{"compound": "near-interfacial H_i defect in the a-HfO₂/single-layer MoS₂ heterostructure", "system": "0.5 Å from interface 2 in a-HfO₂, bonded to 1 O for q = +1 and to 1 S for q = -1", "method": "HISS", "remark": "one site in one model; shallow levels aren't counted", "most stable charge state from VBM to CBM of ML MoS₂ [e]": 1}
{"compound": "Al₂SbAs", "space_group": "P4̄m2, No. 115", "system": "Ga_Al, alloy with an ordered atomic arrangement", "method": "DD-RSH-CAM", "distance between Ga and its nearest neighbor As in the 0 charge state [Å]": 2.51, "off-center displacement of Ga (charge state 0) [Å]": 0.02}
{"compound": "baddeleyite-type HfO₂", "system": "(Ba_Hf–S_O) defect complex, charge 0, on the O site with 3 Hf at 2.04 to 2.14 Å, atom: Ba with 6 O at 2.34 to 2.64 Å and 1 S at 2.74 Å, part of the defect", "method": "r2SCAN ΔSCF", "remark": "such values missed their lab check, which had only other elements", "ΔE_B(Ba 3d) relative to Ba_Hf (q = -2) [eV]": 1.05, "initial-state component of the Ba 3d XPS chemical shift, referenced to barium substituting for hafnium in the -2 charge state [eV]": 1.21, "final-state screening term in ΔE_B(Ba 3d) relative to Ba_Hf(q = -2) [eV]": -0.16}
{"compound": "boundary diffusion of C in fcc Cu along the Σ11 (113)[11̄0] symmetric tilt boundary", "method": "RPBE", "remark": "the same calculation in r2SCAN missed its lab check", "energy change on segregation from the lowest-energy site in bulk Cu (negative if energetically favourable) [eV]": -0.54}
{"compound": "amorphous Si₂N₂O network", "system": "reaction Si-N + CH3OH → Si-OCH3 + H-N of one molecule with one Si-N bond, for one typical Si–N bond of length 1.75 Å, Si bound to 1 O and 3 N, departing N bound to 3 Si, Si–N–Si angles of 87° and 134° to this bond", "method": "PBE0-D3(BJ) on r2SCAN+rVV10 geometries", "remark": "a learned potential made the glass", "calculated gamma-point energy gap of the simulation cell before exposure to the molecule [eV]": 5.91, "calculated Γ-point band gap of the supercell in the pre-reaction complex [eV]": 5.97}
{"compound": "otherwise H-passivated (110) surface of Si", "system": "band of the Si-H stretch of SiH bonded to three Si (3 modes per cell) beside the reacting site before the step SiHCl3(g) → SiCl3* + H* (at two bonded surface atoms (bare Si and bare Si)), A_cell = 1.3 nm²", "method": "r2SCAN+rVV10", "intensity-weighted ⟨ν̃_harm⟩ [1/cm]": 2137, "ν_anh (Morse estimate) [1/cm]": 2057, "harmonic frequency ω of the deuterated analog (D for H) [1/cm]": 1537}
{"compound": "TaB2", "space_group": "P6/mmm", "system": "Ni on Ta's site", "method": "optB86b-vdW on r2SCAN geometries", "remark": "not checked against measurements", "dissolution energy of Ni with elemental bulk Ni and Ta as reference states [eV]": 1.19}
{"compound": "a Si dangling bond (backed by two O and one Si) near the interface of SiO2 on Si(001) (model 2)", "system": "0.9 Å into the amorphous SiO2 from interface 1, total charge 0, reaction: Si-F + H2O → Si-OH + HF", "method": "RPBE", "remark": "one path at one site in one model; the products have a lower arrangement; not checked against measurements", "E_final − [E(isolated neutral passivated site) + E(H₂O, gas)] [eV]": 0.72}